Simulation summary

DFT (PBEsol) predicts that the Σ3 (11-1)//(-1-15) asymmetric [1-10] tilt grain boundary in cubic diamond C (remark: not checked against measurements; a lower structure may exist; the boundary was relaxed in a higher electronic state) has a grain boundary formation energy of 3.355 J m⁻².
RPBE//rev-vdW-DF2 gives the SiF2/Ir(211) adsorption system (remark: the same calculation in rev-vdW-DF2 missed its lab check) an adsorbate binding energy (negative = attractive) of -2.88 eV and a formation energy referenced to gas-phase HF, SiH4 and H2 of -3.76 eV.
DD-RSH-CAM gives Pd on Si's site in beta-Si3N4 in P63/m a lowest value of q among the stable charge states of -4 e.
RPBE//rev-vdW-DF2 predicts that SiCl2F2* -> SiCl2F* + F* on IrSi(011) with Si termination, in the b < a < c setting (remark: further bonds break past the saddle; the reactant is unbound in this method, so this means little) has an activation barrier relative to the adsorbed reactant of 1.06 eV.
PBE0-D3(BJ)//ωB97X-D3(BJ) predicts that the gas-phase dissociative electron attachment e⁻ + Mo(N2) → Mo⁻ + N2 (remark: not checked against measurements) has a thermochemical threshold at 0 K of -0.33 eV.
HSE06 hybrid DFT predicts that a substitutional silver dopant in diamond cubic silicon in Fd-3m (in its lowest form at each charge) (remark: the spin is unsure) has an acceptor ionization energy (0/-) of 0.67 eV, a pressure coefficient of the (0/-1) charge transition level with respect to the valence band edge of -13 meV/GPa and a pressure coefficient of the depth of the (0/-1) charge transition level below the conduction band edge of -4 meV/GPa. In experiments on Si (Fd-3m), the defect level above the valence band is 0.34 eV (for Ag, 300 K, acceptor).
r2SCAN-D4//PBE0-D3(BJ) gives the gas-phase reaction Zr(OiPr)4 + NH3 → Zr(NH2)(OiPr)3 + iPrOH (remark: not checked against measurements; the saddle lies below the separated products; the barrier from the reactants' complex may be much higher) an apparent enthalpy barrier of the single step at 298 K, relative to infinitely separated reactants of 29.0 kJ/mol.
transition-state theory with Eckart tunneling on r2SCAN-D4//ωB97X-D3(BJ) gives the gas-phase oxidative addition W(CO)5 + NH3 → WH(NH2)(CO)5 (remark: the same calculation in ωB97M-V missed its lab check on rates; may be far slower at low pressure; the pair may be trapped as a complex) a log10 rate constant (cm3 molecule-1 s-1, 100 °C, high-P limit) of -24.1, a log10 rate constant (cm3 molecule-1 s-1, 200 °C, high-P limit) of -21.7, a log10 rate constant (cm3 molecule-1 s-1, 300 °C, high-P limit) of -20.1 and a log10 rate constant (cm3 molecule-1 s-1, 400 °C, high-P limit) of -19.0.
r2SCAN ΔSCF on r2SCAN+rVV10 geometries predicts that a Cl atom (in Cl4Mo; bonded to Mo, and to Al and Ru of the surface) of reacted MoCl5 (split into Cl4Mo (on Al and Ru) and Cl (on Al and Ru)) on pristine RuAl(110) (coverage 1.00 per nm²) (remark: its lab check passed, but had no case like this; other products may be lower) has a BE(Cl 2p3/2) relative to the Fermi edge with single-line experimental calibration of 198.79 eV.
transition-state theory with Eckart tunneling on ωB97M-V//ωB97X-D3(BJ) gives the reaction of WOCl4 with HI to form WOCl3I and HCl in the gas phase (remark: this method missed its lab check on rates) a log10 rate constant (cm3 molecule-1 s-1, 100 °C, high-P limit) of -21.1, a log10 rate constant (cm3 molecule-1 s-1, 200 °C, high-P limit) of -19.5, a log10 rate constant (cm3 molecule-1 s-1, 300 °C, high-P limit) of -18.4 and a log10 rate constant (cm3 molecule-1 s-1, 400 °C, high-P limit) of -17.5.
rev-vdW-DF2 predicts that SiH/t-WSi2(112), Si-terminated surface (1.24 nm² cell) (remark: not checked against measurements; the surface itself rearranges) has a mean formation energy per adsorbate at 2.4 per nm², against SiH4(g) and H2(g) of -0.36 eV, a mean formation energy per adsorbate at 4.8 per nm², against SiH4(g) and H2(g) of -0.35 eV, a mean formation energy per adsorbate at 10.5 per nm², against SiH4(g) and H2(g) of -0.28 eV and a mean formation energy per adsorbate at 12.1 per nm², against SiH4(g) and H2(g) of -0.22 eV.
ωB97M-V//r2SCAN+rVV10 gives HF on the Ge(100)-(2×1):H surface, one H on every dimer atom (coverage 0.78 per nm², intact) (remark: not checked against measurements) an electronic adsorption energy ΔE_ads, exothermic negative of -0.22 eV.
r2SCAN+rVV10 predicts that monoclinic (P21/c) Hf0.5Zr0.5O2 with Ti on 12.5% of the cation sites (stress-free, one quasi-random Hf14Zr14Ti4O64 cell) has an ECN(O) of 3.4 and an average length of bonds to O of 2.115 Å.
r2SCAN meta-GGA gives an O atom (bonded to 1 In, 1 Ga and 1 Zn; 3.67 Å from the defect) at an O vacancy holding one H (charge -1; as H on metal; the missing O was bonded to 1 In, 2 Ga and 1 Zn; nearest metals Zn at 1.8 Å, Ga at 2.2 Å, Ga at 2.4 Å, In at 2.5 Å and Ga at 2.9 Å) in amorphous InGaZnO4 (remark: such values missed their lab check; a learned potential made the glass; it may ionize in a larger cell; metals trap two of the electrons, and in HSE06 such forms are almost never as stable as charge +1; includes a lasting rearrangement of the glass) a nuclear quadrupole coupling constant C_Q of ¹⁷O of 5.75 MHz and an EFG asymmetry parameter η of 0.13.
transition-state theory on r2SCAN+rVV10 predicts that butanethiol adsorbed on TiN(111) ending in a complete oxygen layer at the would-be nitrogen sites, with every third O atom bonded to H (0.93 nm² cell, gas at 10 Pa) (remark: not checked against measurements) has a log10(equilibrium coverage) of the molecularly adsorbed species at 250 °C, as a fraction of sites and with reactions neglected of -5.9.
LAK on r2SCAN geometries predicts that a Zn atom (bonded to 4 O at 1.91 to 1.98 Å) (the higher in coupling of 2 such) in indium zinc oxide (amorphous, 1 In per 5 Zn) (defect-free, quenched sample 2) (remark: such values missed their lab check; a learned potential made the glass) has a ⁶⁷Zn C_Q of 26.5 MHz.
ωB97M-V//r2SCAN+rVV10 predicts that the reaction O-SiCl3* + H2O + H2O → O-SiCl2(OH)* + HCl + H2O (co-reactant's ligand exchange; following O-H* + SiCl4 → O-SiCl3* + HCl; the grafted Si is bonded to one O of the surface) on α-cristobalite SiO2(101) with 4.9 Q3 silanols (single Si-OH) per nm² (1.63 nm² cell) (remark: not checked against measurements) has an energy of co-adsorbing both molecules ahead of reaction (negative when bound) of -1.37 eV, a reaction energy after desorption of the gaseous product, relative to the separated reactants of -0.12 eV, an energy of reaction from isolated reactants to isolated products, at the best site identified of -0.46 eV, a reaction energy ΔE, separated reactants → adsorbed products (before desorption) of -0.98 eV and a ΔE_des for release of both gas-phase products of 0.87 eV.
RPBE//rev-vdW-DF2 predicts that a (010) slab of titanium disilicide (TiSi2) in Fddd (outer planes as cut: Si/Ti/Si/Si at depths of 0.0/0.7/1.4/2.1 Å, axes: 4.8 × 8.3 × 8.5 Å) (remark: not checked against measurements) has a surface formation energy of 1.70 J m⁻².
r2SCAN+rVV10 on rescaled PBEsol geometries gives the [011] step on the (100) surface of copper (Cu) in Fm-3m (unreconstructed, one layer high, from the vicinal (7 -1 1) surface with terraces 8.8 Å wide) (remark: this method missed its lab check) an energy to form one repeat length of step edge of 178 meV and a ledge energy per unit length of 70.6 meV/Å.
a mean-field microkinetic model on RPBE//rev-vdW-DF2 (worse than guessing on published processes) gives thermal ALD of molybdenum by successive exposures of Mo(110) to bis(ethylcyclopentadienyl)molybdenum dihydride and N2O (doses: 10 Pa for 2 s then 100 Pa for 10 s, with 5 s purges) (remark: this model missed its lab check; the precursor already loosens a ligand as it lands; the model has no sink for the precursor's carbon, so any that stays limits growth; saturation is unsure, as dense layers rebuild the surface) a lower bound of the atomic layer deposition temperature window, scanned over 50–400 °C of 225 °C.
DD-RSH-CAM gives C on Mg's site in MgAl2O4 spinel in Fd-3m (remark: a further charge may be stable) a highest stable charge state of 2 e and a lowest value of q among the stable charge states of -2 e.
rev-vdW-DF2 gives one oxygen atom incorporated on the silicon sublattice in the outermost plane of the silicon-terminated (021) face of ZrSi2 (axes c < a < b, O relaxes off the site) a height of O relative to the top atomic plane of the clean surface of 0.21 Å, a distance of O from the ideal lattice position of 2.18 Å, a distance from the oxygen atom to its nearest silicon neighbor of 1.74 Å, a Bader effective charge of O of -1.44 e and a largest shift in a host atom's position of 0.22 Å.
rev-vdW-DF2 predicts that CoCl_ad → Co_ad + Cl_ad on CoAl (110) (Al/Co termination) (remark: this method puts whole depositions too far uphill; the program warned about an electronic state) has a reaction energy for separately adsorbed reactants and products of -0.03 eV.
r2SCAN meta-GGA gives Li replacing Zn at the coherent twin interface with (111) twin plane in zinc telluride (ZnTe) in F-43m (a rotation twin, charge -1) a Bader charge on Li at the site closest to the fault plane of 0.86 e, a d_min(Li–X) at the site nearest the fault plane, X = any neighboring atom of 2.679 Å, a QTAIM charge of Li at a site remote from the fault of 0.86 e and a Li nearest-neighbour distance far from the fault plane of 2.675 Å.